Crystal & Symmetry & Case & Method & Remark & Result \\
\hline
niobium telluride Nb5Te4 & I4/m & substitutional Se impurity at the Te site, 1/12 substitution & r2SCAN+SOC & - & density of electronic states g(E) within roughly 0.4 eV on either side of the Fermi level 0.594 states/eV per atom \\
tantalum sulfide TaS2 & R-3m & substitutional Sc impurity at the Ta site, 25% Sc-doped & rVV10 & - & density of electronic states g(E) within roughly 0.4 eV on either side of the Fermi level 0.340 states/eV per atom \\
Cs2SnCl2I2 & I4/mmm & (100) face, d_slab = 13.8 Å & HSE & - & E_vac − E_CBM 2.60 eV \\
strontium copper zinc germanide SrCuZnGe2 & P4/nmm & (100) face, d_slab = 4.3 Å & LDA & doubtful & density of electronic states g(E) within roughly 0.2 eV on either side of the Fermi level 0.442 states/eV per atom \\